| crystal | functional | γ [J m-2] | critical Δμ for surface clearing [eV] | average surface stress σ<sub>s</sub> [N/m] | distance in Δμ to the closest phase boundary [eV] | E<sub>seg</sub> [eV] |
|---|---|---|---|---|---|---|
| Ge in Si(001) under +2% strain exposed to As at Δμ_As = −0.1 eV | DFT (r2SCAN) | 0.589 | -0.917 | 1.98 | 0.79 | -0.0231 |